Computed values

r²SCAN run on Ca₄Ag₂O (calcium silver oxide) (I4/mmm) finished: Im ε_inter at ħω = 3 eV = 3.6, Im ε_inter at ħω = 5 eV = 2.7
r²SCAN run on BaAl₂Sn₂ intermetallic (P4/nmm) finished: Im ε_inter at ħω = 3 eV = 18, Im ε_inter at ħω = 5 eV = 4.6
r²SCAN run on HfCoPt₂ intermetallic (I4/mmm) finished: Im ε_inter at ħω = 3 eV = 23, Im ε_inter at ħω = 5 eV = 12
r²SCAN run on Ti₂VPtC (titanium vanadium platinum carbide) (P4/mmm) finished: Im ε_inter at ħω = 0.5 eV = 28, Im ε_inter at ħω = 0.75 eV = 28, Im ε_inter at ħω = 1 eV = 29, Im ε_inter at ħω = 1.25 eV = 22, Im ε_inter at ħω = 1.5 eV = 23, Im ε_inter at ħω = 2 eV = 23
r²SCAN run on CaLaMg4Pt2 (Amm2) finished: Im ε_inter at ħω = 0.5 eV = 91, Im ε_inter at ħω = 0.75 eV = 54, Im ε_inter at ħω = 1 eV = 37, Im ε_inter at ħω = 1.25 eV = 25, Im ε_inter at ħω = 1.5 eV = 19, Im ε_inter at ħω = 2 eV = 14
r²SCAN run on Pd₂Cu₆Ge (palladium copper germanide) (C2/m) finished: Im ε_inter at ħω = 3 eV = 10, Im ε_inter at ħω = 5 eV = 5.4
r²SCAN run on Ni₈GaSb₂ (nickel gallium antimonide) (C2/m) finished: Im ε_inter at ħω = 3 eV = 9.2, Im ε_inter at ħω = 5 eV = 10
r2SCAN+rVV10 run on Sn₅Tl₄Sb₈Se₂₄ (C2/m) finished: Im ε_inter at ħω = 3 eV = 20, Im ε_inter at ħω = 5 eV = 9.1
r²SCAN run on Ag₆Ga₂Al₃ intermetallic (R3̄m) finished: Im ε_inter at ħω = 3 eV = 7.5, Im ε_inter at ħω = 5 eV = 4.1
r²SCAN run on Sc₃IrGa₃Si₂ (scandium iridium gallium silicide) (P6̄2m) finished: Im ε_inter at ħω = 0.5 eV = 25, Im ε_inter at ħω = 0.75 eV = 9.3, Im ε_inter at ħω = 1 eV = 13, Im ε_inter at ħω = 1.25 eV = 21, Im ε_inter at ħω = 1.5 eV = 18, Im ε_inter at ħω = 2 eV = 21
r²SCAN run on Ba2Au4InSn3 (P-4m2) finished: Im ε_inter at ħω = 3 eV = 9.9, Im ε_inter at ħω = 5 eV = 6.3
r²SCAN run on Y3RuIn3Si2 (P-62m) finished: Im ε_inter at ħω = 3 eV = 22, Im ε_inter at ħω = 5 eV = 8.9